First-principles data

At the r2SCAN with HSE06 band edges level, Bi on C's site in 4H-SiC (P63mc) (on the 2b site with 4 Si neighbours at a mean 1.88 Å) (remark: such peaks were too low in GaN; this method missed its lab check on levels) shows a vertical emission energy for radiative electron capture by the +2 state of 2.53 eV.
According to r2SCAN with HSE06 band edges, an Au_i center in bixbyite In2O3 (Ia-3) (remark: a lower state may be missing; such peaks were too low in GaN) has a vertical emission energy for radiative electron capture by the +2 state of 0.74 eV.
According to r2SCAN+rVV10 with HSE06 band edges, interstitial Zn in AlSb (F-43m) (remark: a lower state may be missing; such peaks were too low in GaN) has a vertical emission energy for radiative electron capture by the +1 state of 1.06 eV.
At the r2SCAN with HSE06 band edges level, a Cr_Al center in normal spinel Al2MgO4 (remark: such peaks were too low in GaN; this method missed its lab check on levels) shows a vertical emission energy for radiative electron capture by the +1 state of 4.28 eV.
According to r2SCAN with HSE06 band edges, a Cu_Pb center in TiZrPb2O6 (R3m) (at the 3a Wyckoff position with 9 O nearest neighbours, average distance 2.77 Å) (remark: a charge may not be stable; such peaks were too low in GaN; this method missed its lab check on levels) has a peak emission energy Eem for hole capture at charge -1 (if radiative) of 0.84 eV.
According to r2SCAN with HSE06 band edges, Ti on Y's site in cubic Y2O3 (Ia-3) (on the 8a site with 6 O neighbours at a mean 2.28 Å) (remark: such peaks were too low in GaN; this method missed its lab check on levels) has a peak emission energy Eem for hole capture at charge 0 (if radiative) of 2.90 eV.
At the r2SCAN with HSE06 band edges level, a Ni_Mg center in MgO (remark: such peaks were too low in GaN; this method missed its lab check on levels) shows a vertical emission energy for radiative electron capture by the +1 state of 3.72 eV.
At the r2SCAN with HSE06 band edges level, a B_O center in GaInZnO4 (R3m) (at the 3a Wyckoff position with 3 Ga nearest neighbours, average distance 1.91 Å) (remark: an unsure finite-size correction; such peaks were too low in GaN) shows a vertical emission energy for radiative electron capture by the +5 state of 0.83 eV.
According to r2SCAN+rVV10 with HSE06 band edges, a Ta_i center in rhombohedral MoS2 (remark: a lower state may be missing; a charge may not be stable; such peaks were too low in GaN) has a vertical emission energy for radiative electron capture by the +2 state of 0.73 eV.
According to r2SCAN with HSE06 band edges, Si on F's site in CaF2 (Fm-3m) (remark: an unsure finite-size correction; such peaks were too low in GaN) has a vertical emission energy for radiative electron capture by the +5 state of 2.26 eV.
According to r2SCAN with HSE06 band edges, Ce on La's site in hexagonal La2O3 (P-3m1) (remark: such peaks were too low in GaN; not checked against measurements) has a peak emission energy Eem for hole capture at charge 0 (if radiative) of 2.12 eV.
At the r2SCAN with HSE06 band edges + a polaron self-interaction correction level, a B_Zr center in ordered Hf0.5Zr0.5O2 (P21) (alloy with an ordered atomic arrangement) (remark: such peaks were too low in GaN; this method missed its lab check on levels) shows a vertical emission energy for radiative electron capture by the 0 state of 3.38 eV.